Calculated properties

## InFe$_7$CN (F$\bar{4}$3m)
HSE06 results
magnetization M: 1.9 μ_B/atom

## Fe$_2$WNb$_3$ (P4/mmm), ferromagnetic (100) planes stacked antiferromagnetically
MVS results
magnetization M: 0.0 μ_B/atom

## AlPd$_3$Mn$_2$ (P4mm), ferromagnetic order
vdW-DF2 results
magnetization M: 1.3 μ_B/atom

## NiFeAs (P$\bar{6}$2m), uud state
PBEsol results
magnetization M: 0.1 μ_B/atom